First-principles data

With LAK on r2SCAN geometries, we obtain for a Zn atom (bonded to 5 O; 3.98 Å from the defect) at interstitial H (charge -1; as H on metal; nearest metals Ga at 1.8 Å, Zn at 1.8 Å, Zn at 2.0 Å, Ga at 2.7 Å and In at 3.5 Å) in a-InGaZnO₄ cooled at a rate of 270 × 10¹² K/s (remark: such values missed their lab check; a learned potential made the glass; usually not the lowest form at this charge; the sign means little, as η is near 1) a ⁶⁷Zn quadrupolar coupling constant C_Q of 17.7 MHz.